Calculations on hafnium diantimonide (space group P4/nmm, tetragonal) ([110]–[001] shear strain: +2.25%) with HISS+SOC yield a calculated band-gap energy of 0.00 eV.
With HSEsol, we obtain for 15R-zinc(II) sulfide (space group R3m, rhombohedral) (biaxially strained by +4.5% in the (0001) plane, cell otherwise fixed) (remark: doubtful: a label or description may not fit the structure that was computed) a calculated band-gap energy of 2.81 eV. As measured, unstrained ZnS (β, zincblende, F-43m) has a band gap of 3.84 eV.
Calculations on ZrMoSn2S8 (space group C2/m) with PET-MAD-S 1.6 (machine-learned potential) yield a ΔEf of -0.84 eV per atom.
With hybrid DFT (HSE06), we obtain for Zr4As3PTe2Se2 (space group P1, triclinic) an energy relative to the composition-weighted average of Zr2As2TeSe and Zr2P2TeSe in their Imm2 forms of 2.284 meV per atom.
Calculations on Pb3SnSeTe3 (space group P4/mmm) (+3% biaxial strain in the (001) plane, other dimensions held) with HISS+SOC yield a calculated Eg^dir of 0.312 eV, an E_strained − E_unstrained of 21.77 meV per atom and a mean in-plane stress σ∥ (positive = tensile) of 3.247 GPa.
With DFT (r2SCAN), we obtain for In2B5N6P (space group R3m, rhombohedral) a D(E) averaged from about 0.4 eV below to about 0.4 eV above EF of 0.123 states/eV per atom.
With N12, we obtain for ZnTiZr (space group I4mm, tetragonal) a wavenumber of the lowest-lying optical phonon at the Brillouin zone centre (negative if imaginary) of 164.7 cm⁻¹.
With DFT (r2SCAN), we obtain for Ga2MgSe3Te (space group P1, triclinic) (uniaxially strained by +1.5% along [010]) (remark: without LO-TO splitting) a maximum zone-center phonon frequency (no LO-TO splitting) of 273 cm⁻¹.
Calculations on GaAlIn2S4 (space group Cm, monoclinic) with DFT (LDA) yield a ΔEf of -0.77 eV per atom.
Calculations on Na3LiSr2O4 (space group Cm) (-2% biaxial strain in the (100) plane) with DFT (r2SCAN) yield a d_max from O to its first coordination shell of 2.635 Å and a lattice strain Δd/d0 of the (100) planes of 1.801 %.
Calculations on InCuBaSi2 (space group I-4m2, tetragonal) with PET-OMat-S (machine-learned potential) yield a B0 of 62 GPa.
With DFT (PBEsol), we obtain for Sn4Au2Pd (space group R-3m, rhombohedral) (uniaxially strained by +2% along [0001]) (remark: without LO-TO splitting) a maximum zone-center phonon frequency (no LO-TO splitting) of 170 cm⁻¹.
Calculations on In3Ga3Sb2P4 (space group Cm) (-1.6% biaxial strain in the (001) plane) with r²SCAN+SOC yield a calculated band-gap energy of 0.38 eV.
Calculations on SnAgAu (space group Imm2, orthorhombic) with hybrid DFT (HSE06) (remark: doubtful: it relaxed to a cell whose proportions differ from the given one's by over 8%) yield a D(E) averaged from about 0.4 eV below to about 0.4 eV above EF of 0.277 states/eV per atom and a maximum phonon frequency at Γ (simulation cell) of 160.2 cm⁻¹.
Calculations on CsHF (space group C2/m, monoclinic) (uniaxially strained by -1.5% along [100]) with DFT (r2SCAN) (remark: doubtful) yield an E_strained − E_unstrained of 0.693 meV per atom and a uniaxial stress (+ tensile, − compressive) of -0.650 GPa.
Calculations on AlSiCN (space group P3m1, trigonal) (+1.5% equibiaxial strain in (11-20)) with HSE12s yield a calculated band-gap energy of 4.29 eV.